Computed values

* Nb4GaC3 in P63/mmc: r2SCAN+rVV10, from the optical spectrum intraband plasma frequency 3.50 eV
* Sc2BiSe in P63/mmc: r2SCAN+rVV10, from the optical spectrum intraband plasma frequency 3.21 eV
* InSnSb in P3m1: r2SCAN+rVV10, from the optical spectrum intraband plasma frequency 6.30 eV
* Fe3Co4Si in R-3m: r2SCAN, from the optical spectrum intraband plasma frequency 5.70 eV